DFT results

formula & case & theory & remark & result \\
\hline
Pca2_1 Hf$_{0.5}$Zr$_{0.5}$O$_{2}$ (011) slab in vacuum (8 cation layers) & polar axis c, Hf and Zr in alternate planes, with 1 × (O replaced by N on the positive face and H⁺ added on the negative face) per 37 Å² cell & one-shot HSE06 on r2SCAN+rVV10 orbitals and geometries & not checked against measurements; rough, as the bare film leaves this phase & total-energy change from the pristine slab per charge pair introduced at the surfaces, with NH$_{3}$ as reactant and H$_{2}$O as product (negative = exothermic) 2.296 eV \\
a free-standing (001) film of 6 cation layers cut from polar orthorhombic (Pca21) ZrO2 & polar axis c, with 1 × (F⁻ added on the positive face and O replaced by F on the negative face) per 27 Å² cell & r2SCAN+rVV10 & not checked against measurements; rough, as the bare film leaves this phase & total-energy change from the pristine slab per charge pair introduced at the surfaces, with HF as reactant and H$_{2}$O as product (negative = exothermic) -2.313 eV \\
isolated slab with 6 metal-atom layers built from bulk P42/nmc HfO$_{2}$ in the (001) orientation & H$_{2}$O adsorbed on both surfaces at 3 per 25 Å² each, indexed to lattice parameters 3.6, 3.6 and 5.2 Å & LDA on r2SCAN+rVV10 geometries & the same calculation in r2SCAN+rVV10 missed its lab check; the film left that phase as it relaxed, and what it became depends on the search & ΔE per adsorbed H$_{2}$O with respect to the clean film (negative when adsorption is favored) -1.629 eV \\